Simulation summary

1. HfCl2IBr (space group Pc, #7): PET-OMat-S+D3(BJ) (machine-learned potential) formation energy from the elements -1.80 eV per atom
2. Zr4N (space group Pm-3m, #221): DFT-PBEsol formation energy from the elements -0.82 eV per atom
3. Hg4Se2STe (space group Pm, #6): DFT-PBEsol formation energy from the elements -0.17 eV per atom
4. Zn3SeTe2 (space group P3m1, #156): DFT-PBEsol formation energy from the elements -0.47 eV per atom
5. KMgCuSe2 (space group P2/c): PET-OMat-S (machine-learned potential) formation energy from the elements -0.92 eV per atom
6. AgSb3 (space group R-3m): DFT-HSE06 formation energy from the elements 0.13 eV per atom
7. CsTiO6I (space group P312, #149): r²SCAN+D3(BJ) formation energy from the elements -1.72 eV per atom
8. Rb2ThPbS4 (space group P2/m, #10): MACE-MPA-0+D3(BJ) (machine-learned potential) formation energy from the elements -1.51 eV per atom
9. Ir2Co4AlGa5 (space group I4/mmm, #139): optB86b-vdW (remark: doubtful: it includes the strain energy of another functional's geometry) formation energy from the elements -0.38 eV per atom
10. RuCu (space group P4/mmm, #123): rSCAN (remark: doubtful: it includes the strain energy of another functional's geometry) formation energy from the elements 0.38 eV per atom
11. V2Ir3In (space group P4/mmm, #123): r²SCAN+SOC formation energy from the elements -0.42 eV per atom
12. HfMoS4 (space group R3m, #160): DFT (LDA) (remark: doubtful: it includes the strain energy of another functional's geometry) formation energy from the elements -1.21 eV per atom
13. K2InCoO4 (space group Cm): r²SCAN+rVV10 (remark: doubtful: it includes the strain energy of another functional's geometry) formation energy from the elements -1.45 eV per atom
14. YPtAu2 (space group I4/mmm, #139): r²SCAN+SOC (remark: doubtful: it includes the strain energy of another functional's geometry) formation energy from the elements -0.81 eV per atom
15. Ti2Sn (space group I4/mmm, #139): DFT-HSE06 formation energy from the elements -0.34 eV per atom
16. NaInS2 (space group P-3m1): DFT-HSE06 (remark: doubtful: it includes the strain energy of another functional's geometry) formation energy from the elements -0.96 eV per atom
17. Nb2W2VC5 (space group P3m1, #156): DFT-r2SCAN formation energy from the elements -0.21 eV per atom
18. Zn2SnPbSb4 (space group I-4, #82): SevenNet-l3i5 (machine-learned potential) formation energy from the elements -0.04 eV per atom
19. In3GaAsSb3 (space group R3m): DFT-r2SCAN formation energy from the elements -0.25 eV per atom
20. aluminum oxide (space group R3m, #160): TM formation energy from the elements -3.03 eV per atom [experiment: Al2O3 (phase not stated): formation enthalpy = -1676 kJ/mol (298.15 K)]
21. LaZnGa3 (space group I4mm, #107): DFT-PBEsol formation energy from the elements -0.55 eV per atom
22. La2OS2 (space group Ibam, #72): r²SCAN+D3(BJ) (remark: doubtful: it includes the strain energy of another functional's geometry) formation energy from the elements -3.05 eV per atom
23. BaPdPt2O6 (space group Cmmm, #65): DFT-r2SCAN formation energy from the elements -1.08 eV per atom
24. HfMoVN3 (space group Imm2): PET-OMat-S (machine-learned potential) formation energy from the elements -1.02 eV per atom